monoclinic HfSnS$_{2}$Se$_{2}$ (Cm, no. 8), [001] axis strained uniaxially by -3%
functional: LDA
average DOS within approximately ±0.2 eV of the Fermi level: 0.188 states/eV per atom